Simulation summary

CdAlPS [R3m, #160] by AK13 => hole mass (harmonic mean over directions) 0.507 m_e
HgAlSCl [P3m1, #156] by HSE06+D3 => lowest optical phonon at the zone centre (negative if imaginary) 17.06 cm⁻¹